Computed values

Calculations on thermal ALD of MoSi2 with Mo(C6H6)2 precursor followed by Si3H8 co-reactant on MoSi2(10-11) (hexagonal phase, Si termination) (doses: 10 Pa for 2 s then 100 Pa for 10 s, with 5 s purges) with a mean-field microkinetic model on optB88-vdW//rev-vdW-DF2 (worse than guessing on published processes) (remark: this model missed its lab check; the model has no sink for the precursor's carbon, so any that stays limits growth; no growth of MoSi2, with solid SiC favoured; that may be false, as this functional puts deposition too far uphill; not yet steady) yield a net Mo loading per cycle at T = 300 °C of 0.012 atoms/nm² and a net Si loading per cycle at T = 300 °C of 0.024 atoms/nm².
With a mean-field microkinetic model on r2SCAN+rVV10//rev-vdW-DF2 (worse than guessing on published processes), we obtain for thermal Mo ALD on Mo(111) from cyclopentadienylmolybdenum dicarbonyl nitrosyl followed by N2H4 (doses: 10 Pa for 2 s then 100 Pa for 10 s, with 5 s purges) (remark: this model missed its lab check; the precursor already loosens a ligand as it lands; the model has no sink for the precursor's carbon, so any that stays limits growth; saturation is unsure, as dense layers rebuild the surface; no growth of Mo, with solid C favoured; that may be false, as this functional puts deposition too far uphill) a net Mo loading per cycle at T = 100 °C of 0.00 atoms/nm² and a net Mo loading per cycle at T = 200 °C of 0.00 atoms/nm².